BEEF-vdW predicts that FrPdH [Cmcm, No. 63] has a formation energy per atom of -0.2 eV atom⁻¹. GAM predicts that CrAgSe4 [P2/m, No. 10] has a calculated band-gap energy of 0.0 eV.